Relaxed structures from a DFT study of interstitial Cu at the In core of the 30° Shockley partial in InP (F-43m)

They can include metastable forms and reference structures, such as a clean host or a free molecule. Learned potentials proposed many of the starting structures, and made any amorphous part.

The defect in the dipole's cell (CuIn288P288, charge +2, net moment 1 μB), relaxed in r2SCAN:
577
Lattice="22.3452 -20.4671 0.9988 21.172 20.4671 -0.9253 0 0 16.707" pbc="T T T"
P 13.007 9.787 -0.4
In 27.537 7.232 -0.259
P 27.511 9.782 -0.259
In 15.435 10.627 -0.278
In 29.904 10.654 -0.34
P 15.467 13.193 -0.255
P 17.895 6.387 -0.228
P 25.139 6.375 -0.198
In 20.312 7.226 -0.193
P 20.285 9.781 -0.209
In 22.697 10.628 -0.205
P 22.7 13.184 -0.165
In 17.893 14.038 -0.178
In 25.105 14.035 -0.2
In 25.202 3.824 -0.138
P 17.965 16.598 -0.088
P 25.131 16.59 -0.116
In 20.391 17.469 -0.063
In 15.858 0.443 0.036
In 22.931 0.413 0.026
P 13.521 -0.478 0.141
In 20.699 -2.985 0.174
In 27.985 -2.991 0.245
In 13.549 -3.032 0.294
P 30.527 -7.236 0.398
P 32.974 -3.756 0.389
In 11.176 -6.562 0.485
In 32.946 -6.344 0.493
P 11.227 -4.048 0.495
P 8.736 -7.276 0.621
In 6.346 -3.002 0.739
In 35.416 -2.947 0.84
P 6.392 -0.44 0.872
In 4.059 0.47 0.992
P 42.947 -0.438 1.087
In 40.555 0.427 1.144
P 35.624 -0.402 1.248
P 4.407 3.003 1.246
In 6.861 3.832 1.306
P 6.921 6.389 1.423
In 35.936 3.906 1.513
P 9.975 -0.635 1.632
P 35.973 6.448 1.554
In 9.36 7.201 1.619
P 11.893 2.922 1.718
P 33.522 3.155 1.686
In 31.137 7.302 1.698
P 31.13 9.841 1.73
In 11.794 10.664 1.669
In 14.303 3.825 1.844
P 14.245 6.382 1.765
P 28.758 6.397 1.822
In 16.668 7.227 1.85
P 16.654 9.787 1.821
In 26.308 10.63 1.839
In 28.797 3.845 1.872
P 21.524 6.376 1.903
In 23.931 7.226 1.892
P 23.903 9.78 1.881
In 19.074 10.631 1.877
P 19.092 13.19 1.914
P 26.305 13.184 1.874
In 21.507 14.044 1.931
P 31.261 -0.463 1.974
P 19.184 2.975 1.955
P 26.416 2.968 1.954
In 21.594 3.822 1.971
P 21.565 16.602 2.022
In 23.978 17.468 1.997
P 24.166 -0.446 2.113
In 12.244 0.412 2.144
In 19.345 0.427 2.137
In 26.555 0.416 2.071
In 21.936 -16.618 2.248
P 16.946 -0.427 2.186
In 33.496 0.676 2.186
P 19.522 -17.483 2.294
P 22.003 -14.062 2.334
In 24.422 -13.212 2.341
In 21.994 -6.394 2.342
P 21.927 -3.839 2.267
In 17.102 -2.979 2.301
In 24.337 -2.997 2.276
In 17.208 -13.182 2.394
P 24.443 -10.653 2.373
P 17.203 -10.633 2.425
In 19.613 -9.79 2.375
In 26.864 -9.813 2.419
P 26.854 -7.251 2.389
P 19.583 -7.236 2.359
In 14.753 -6.4 2.448
P 14.708 -3.845 2.409
P 29.229 -3.845 2.364
In 31.645 -2.972 2.408
In 29.275 -6.408 2.466
In 9.962 -3.099 2.477
P 31.727 -10.688 2.565
In 12.376 -9.811 2.567
P 12.357 -7.265 2.61
P 34.164 -7.222 2.608
In 7.53 -6.429 2.716
In 36.601 -6.41 2.823
P 7.559 -3.88 2.776
In 7.824 0.431 2.803
P 36.662 -3.845 2.907
In 39.112 -3.016 3.008
P 2.967 -0.439 3.096
P 39.376 -0.465 3.222
In 0.579 0.435 3.151
In 36.999 0.372 3.32
P 8.136 2.93 3.378
P 37.087 2.953 3.566
In 10.593 3.724 3.746
P 10.584 6.308 3.729
In 34.777 7.278 3.658
In 32.344 4.006 3.79
P 32.344 6.525 3.789
In 13.001 7.209 3.835
P 13.007 9.784 3.775
In 29.921 10.671 3.828
P 30.018 2.979 3.946
In 27.549 7.241 3.915
P 27.525 9.794 3.918
In 15.432 10.631 3.9
P 15.457 13.197 3.924
P 15.526 2.971 3.97
In 17.952 3.818 4.027
In 25.215 3.828 4.04
P 17.887 6.375 3.95
P 25.15 6.38 3.979
In 20.305 7.223 3.985
P 20.286 9.781 3.967
In 22.698 10.634 3.972
P 22.715 13.193 4.009
In 17.884 14.036 4.005
In 25.123 14.053 3.976
In 30.091 0.412 4.071
P 22.819 2.97 4.067
P 17.946 16.596 4.104
P 25.19 16.614 4.057
In 20.369 17.462 4.12
P 27.726 -0.458 4.195
P 20.582 -0.438 4.211
In 15.659 0.426 4.237
In 22.972 0.419 4.195
P 23.128 -17.475 4.332
In 25.551 -16.612 4.339
In 20.718 -2.99 4.349
In 18.317 -16.623 4.392
P 25.627 -14.056 4.434
In 20.799 -13.207 4.428
P 23.207 -7.244 4.438
P 18.318 -3.84 4.382
P 25.565 -3.85 4.384
In 27.98 -3.003 4.424
P 13.221 -0.433 4.369
P 18.386 -14.065 4.47
In 28.053 -13.212 4.502
P 20.811 -10.649 4.462
P 28.09 -10.648 4.519
In 16.005 -9.793 4.525
In 23.227 -9.802 4.458
P 15.975 -7.245 4.519
In 18.378 -6.392 4.45
In 25.625 -6.408 4.466
In 13.476 -2.983 4.475
P 13.604 -10.653 4.622
In 30.518 -9.805 4.633
P 30.533 -7.226 4.572
P 32.99 -3.726 4.559
In 11.113 -6.352 4.67
In 32.951 -6.326 4.666
P 11.058 -3.763 4.688
P 8.732 -7.248 4.795
In 6.432 -2.996 4.905
In 35.469 -2.995 5.011
P 6.734 -0.437 4.995
In 33.664 0.598 4.972
In 4.289 0.428 5.132
P 42.881 -0.445 5.285
In 40.499 0.428 5.359
P 4.444 2.982 5.41
P 35.875 -0.49 5.465
In 6.884 3.815 5.462
P 6.932 6.378 5.585
In 35.98 3.873 5.694
P 35.965 6.423 5.735
In 9.364 7.201 5.787
In 11.795 10.663 5.842
P 11.841 2.887 5.925
P 33.526 3.132 5.879
P 14.23 6.359 5.945
In 31.122 7.323 5.877
P 31.127 9.857 5.91
In 14.273 3.794 6.033
In 28.818 3.836 6.028
P 28.758 6.39 6.001
In 16.656 7.214 6.025
P 16.649 9.776 5.995
In 26.306 10.625 6.013
P 19.19 2.976 6.127
P 26.429 2.974 6.138
In 21.598 3.823 6.143
P 21.526 6.377 6.077
In 23.932 7.225 6.065
P 23.901 9.778 6.057
In 19.071 10.624 6.053
P 19.096 13.183 6.087
P 26.298 13.177 6.056
In 21.51 14.042 6.103
P 31.435 -0.407 6.165
P 21.574 16.601 6.188
In 23.985 17.478 6.154
P 16.968 -0.435 6.282
P 24.154 -0.447 6.308
In 19.36 0.427 6.27
In 26.535 0.425 6.263
In 21.927 -16.613 6.424
P 19.512 -17.481 6.467
P 22 -14.057 6.51
In 24.417 -13.199 6.519
P 24.447 -10.641 6.549
P 19.58 -7.239 6.543
In 21.992 -6.397 6.523
P 14.71 -3.853 6.535
P 21.925 -3.84 6.452
P 29.269 -3.811 6.539
In 17.101 -2.986 6.456
In 24.334 -2.999 6.456
In 17.204 -13.193 6.57
P 17.199 -10.64 6.61
In 19.611 -9.794 6.556
In 26.87 -9.801 6.598
P 26.868 -7.236 6.566
In 14.759 -6.405 6.604
In 29.292 -6.387 6.64
In 31.708 -2.97 6.621
In 12.102 0.404 6.564
P 31.728 -10.689 6.738
In 12.377 -9.811 6.698
P 12.36 -7.268 6.697
P 34.162 -7.223 6.78
Cu 32.015 1.681 6.822
In 7.524 -6.444 6.904
In 9.926 -3.098 6.916
In 36.6 -6.419 7.015
P 7.526 -3.9 6.996
P 36.655 -3.854 7.119
In 39.098 -3.003 7.2
P 3.004 -0.428 7.187
In 7.679 0.448 7.228
In 0.611 0.436 7.272
P 39.32 -0.448 7.454
In 36.946 0.458 7.582
P 8.09 2.966 7.579
P 9.93 -0.626 7.741
P 37.113 3.004 7.775
In 34.795 7.319 7.834
In 10.56 3.742 7.942
P 10.574 6.321 7.908
P 13.006 9.785 7.949
P 32.354 6.571 7.973
In 12.996 7.211 8.011
In 29.902 10.655 8.011
P 15.555 2.976 8.142
P 30.073 2.958 8.1
In 32.4 4.079 8.054
P 17.894 6.388 8.125
In 27.541 7.227 8.094
P 20.284 9.782 8.144
P 27.513 9.778 8.095
In 15.436 10.622 8.077
In 22.695 10.63 8.148
P 15.47 13.186 8.101
P 22.811 2.967 8.244
In 17.966 3.837 8.197
In 25.209 3.824 8.217
P 25.141 6.376 8.156
In 20.31 7.228 8.16
P 22.699 13.185 8.188
In 17.895 14.035 8.178
In 25.104 14.037 8.153
P 25.13 16.591 8.236
In 30.111 0.355 8.317
P 17.969 16.595 8.271
In 20.395 17.466 8.293
P 27.739 -0.467 8.365
P 20.535 -0.432 8.394
In 15.857 0.443 8.388
In 22.935 0.416 8.379
P 23.138 -17.475 8.496
In 25.563 -16.615 8.497
In 20.701 -2.983 8.526
P 13.521 -0.478 8.493
In 18.353 -16.609 8.577
P 18.393 -14.054 8.649
P 25.631 -14.058 8.599
In 20.806 -13.201 8.607
P 20.818 -10.646 8.639
In 23.233 -9.8 8.636
P 23.212 -7.243 8.614
In 18.367 -6.383 8.628
In 25.629 -6.407 8.642
P 18.296 -3.829 8.56
P 25.569 -3.849 8.559
In 13.548 -3.032 8.647
In 27.986 -3.019 8.601
In 28.061 -13.226 8.668
P 28.09 -10.659 8.693
In 15.996 -9.778 8.702
P 15.958 -7.227 8.699
P 13.582 -10.605 8.797
In 30.516 -9.814 8.808
P 30.527 -7.234 8.75
In 11.176 -6.561 8.837
In 32.95 -6.358 8.848
P 11.226 -4.047 8.848
P 32.984 -3.762 8.763
P 8.736 -7.275 8.973
In 6.346 -3.003 9.091
In 35.43 -2.971 9.198
P 6.393 -0.441 9.225
In 4.06 0.47 9.345
P 42.964 -0.442 9.45
In 40.577 0.426 9.514
P 35.652 -0.419 9.618
P 4.407 3.004 9.598
In 6.86 3.832 9.659
P 6.92 6.388 9.775
In 35.983 3.926 9.883
P 35.979 6.463 9.912
P 9.974 -0.636 9.984
In 9.359 7.199 9.972
In 11.796 10.655 10.022
P 11.892 2.922 10.071
P 33.563 3.173 10.101
P 14.244 6.382 10.117
In 31.123 7.333 10.087
P 31.127 9.864 10.092
In 14.301 3.825 10.197
In 28.837 3.818 10.228
P 28.765 6.376 10.169
In 16.668 7.226 10.204
In 23.929 7.227 10.243
P 16.654 9.784 10.177
P 23.903 9.781 10.234
In 19.074 10.629 10.232
In 26.308 10.631 10.191
P 26.305 13.184 10.227
P 19.182 2.976 10.306
P 26.44 2.968 10.3
In 21.591 3.824 10.321
P 21.523 6.377 10.255
P 19.094 13.188 10.27
In 21.509 14.042 10.286
P 31.313 -0.473 10.431
In 26.548 0.418 10.45
P 21.569 16.6 10.378
In 23.98 17.468 10.351
P 16.945 -0.425 10.539
P 24.163 -0.447 10.47
In 12.243 0.411 10.497
In 19.343 0.428 10.488
In 33.54 0.682 10.483
P 19.537 -17.483 10.647
In 21.948 -16.616 10.6
P 21.927 -3.838 10.619
In 24.337 -2.998 10.632
P 22.006 -14.06 10.686
In 17.219 -13.175 10.75
In 24.425 -13.21 10.694
P 24.445 -10.651 10.726
In 19.617 -9.787 10.729
P 26.856 -7.25 10.744
P 19.584 -7.234 10.712
In 21.996 -6.393 10.696
P 29.235 -3.845 10.725
In 17.102 -2.977 10.653
P 17.206 -10.627 10.779
In 26.866 -9.813 10.773
In 14.754 -6.396 10.801
In 29.278 -6.412 10.822
P 14.708 -3.842 10.762
In 9.962 -3.099 10.83
In 31.662 -3.007 10.797
P 31.726 -10.69 10.918
In 12.378 -9.804 10.921
P 12.357 -7.259 10.962
P 34.167 -7.232 10.963
In 7.53 -6.429 11.069
P 7.558 -3.88 11.129
In 36.603 -6.42 11.179
In 7.824 0.431 11.156
P 36.667 -3.852 11.269
In 39.116 -3.019 11.365
P 2.974 -0.44 11.453
In 0.589 0.436 11.512
P 39.368 -0.464 11.582
In 37.005 0.411 11.675
P 8.135 2.93 11.731
P 37.125 2.977 11.93
In 34.78 7.29 12.019
In 10.593 3.723 12.1
P 10.584 6.307 12.083
P 13.007 9.781 12.13
In 32.346 4.016 12.189
P 32.347 6.532 12.155
In 13.001 7.206 12.189
In 29.916 10.679 12.192
P 15.525 2.971 12.323
P 30.026 2.978 12.324
P 17.887 6.374 12.304
P 25.149 6.38 12.327
In 20.304 7.222 12.338
In 27.548 7.236 12.262
P 20.286 9.78 12.321
P 27.525 9.79 12.266
In 15.432 10.629 12.256
In 22.698 10.634 12.326
P 15.458 13.196 12.281
In 25.124 14.053 12.33
P 22.818 2.97 12.413
In 17.951 3.817 12.38
In 25.215 3.828 12.383
P 22.716 13.192 12.363
In 17.886 14.034 12.36
P 25.191 16.613 12.412
In 22.963 0.42 12.548
In 30.089 0.415 12.503
P 17.948 16.595 12.46
In 20.372 17.46 12.475
P 27.726 -0.46 12.56
P 20.576 -0.438 12.563
In 15.659 0.427 12.59
P 23.132 -17.475 12.688
In 18.353 -16.613 12.749
In 25.555 -16.613 12.694
P 18.317 -3.838 12.735
P 25.562 -3.85 12.739
In 20.717 -2.989 12.703
P 13.22 -0.433 12.722
P 18.396 -14.055 12.826
P 25.627 -14.056 12.788
In 20.808 -13.201 12.782
P 20.815 -10.644 12.816
In 23.23 -9.8 12.812
P 23.207 -7.243 12.792
In 18.379 -6.391 12.804
In 25.626 -6.408 12.821
In 13.476 -2.982 12.829
In 27.977 -3.008 12.787
In 28.053 -13.214 12.856
P 28.088 -10.651 12.873
In 16.007 -9.789 12.879
P 15.976 -7.241 12.872
P 30.528 -7.235 12.929
P 32.988 -3.764 12.927
P 13.603 -10.642 12.976
In 30.516 -9.812 12.987
In 11.113 -6.35 13.025
In 32.951 -6.356 13.026
P 11.057 -3.762 13.042
P 8.73 -7.242 13.152
In 6.434 -2.996 13.26
P 6.737 -0.437 13.35
In 35.448 -3.004 13.357
In 4.294 0.428 13.488
P 42.88 -0.446 13.639
In 40.499 0.432 13.714
In 33.549 0.672 13.668
P 35.785 -0.466 13.758
P 4.445 2.982 13.766
In 6.884 3.815 13.817
P 6.932 6.377 13.939
In 35.977 3.919 14.027
P 35.979 6.457 14.092
In 9.364 7.199 14.142
P 33.57 3.132 14.219
In 11.796 10.658 14.199
P 11.841 2.887 14.279
P 14.23 6.359 14.301
In 31.128 7.319 14.259
P 16.65 9.776 14.35
P 31.126 9.854 14.267
In 14.273 3.794 14.387
In 28.786 3.852 14.388
P 21.526 6.376 14.43
P 28.752 6.402 14.351
In 16.657 7.214 14.38
In 23.932 7.223 14.417
P 23.902 9.777 14.409
In 19.072 10.623 14.407
In 26.307 10.622 14.364
P 19.096 13.183 14.441
P 26.299 13.175 14.409
P 19.191 2.975 14.479
P 26.407 2.969 14.482
In 21.599 3.822 14.493
In 21.511 14.042 14.457
P 21.576 16.6 14.543
In 23.986 17.477 14.509
P 16.965 -0.436 14.636
P 31.432 -0.414 14.554
In 19.357 0.426 14.624
In 26.522 0.418 14.632
P 24.142 -0.449 14.658
P 19.521 -17.48 14.83
In 21.935 -16.612 14.783
P 21.922 -3.84 14.806
In 17.101 -2.986 14.81
In 24.331 -2.999 14.812
P 22.002 -14.056 14.866
In 17.216 -13.177 14.926
In 24.418 -13.2 14.873
P 24.445 -10.642 14.903
In 19.615 -9.788 14.91
P 19.581 -7.235 14.897
P 26.863 -7.241 14.92
In 21.992 -6.395 14.877
P 14.709 -3.853 14.889
P 29.253 -3.826 14.896
In 12.103 0.404 14.918
P 17.204 -10.629 14.964
In 26.868 -9.804 14.953
In 14.759 -6.405 14.959
In 29.286 -6.396 14.998
In 31.676 -2.955 14.951
P 31.728 -10.691 15.093
In 12.374 -9.812 15.057
P 12.359 -7.268 15.052
P 34.164 -7.23 15.142
In 7.523 -6.442 15.262
In 9.926 -3.098 15.271
In 36.596 -6.409 15.365
P 7.527 -3.898 15.352
P 36.645 -3.841 15.467
In 39.091 -3.001 15.549
P 3.004 -0.428 15.54
In 0.611 0.436 15.626
In 7.681 0.448 15.583
P 39.28 -0.441 15.785
In 36.898 0.468 15.914
P 8.091 2.966 15.934
P 9.931 -0.626 16.096
P 37.098 3.013 16.11
In 34.764 7.297 16.193
In 10.561 3.743 16.296
In 32.336 3.93 16.316
P 10.575 6.322 16.263
P 32.353 6.472 16.311
In 12.996 7.212 16.367
P 15.557 2.976 16.497
P 29.986 3.006 16.475
In 30.14 0.464 16.584
P 22.805 2.965 16.597
In 17.969 3.836 16.551
P 20.531 -0.434 16.749
P 27.768 -0.444 16.701
P 23.139 -17.476 16.856
In 18.339 -16.61 16.93
In 25.563 -16.615 16.853
P 18.294 -3.832 16.914
P 25.571 -3.844 16.912
P 18.393 -14.055 17.004
P 25.631 -14.058 16.954
In 20.805 -13.202 16.962
In 28.06 -13.226 17.023
P 28.09 -10.66 17.047
P 20.818 -10.646 16.993
In 23.232 -9.799 16.991
P 23.213 -7.242 16.968
In 18.364 -6.387 16.983
In 25.63 -6.402 16.996
In 15.988 -9.786 17.057
P 15.955 -7.233 17.053
P 13.575 -10.62 17.152
In 30.516 -9.814 17.162
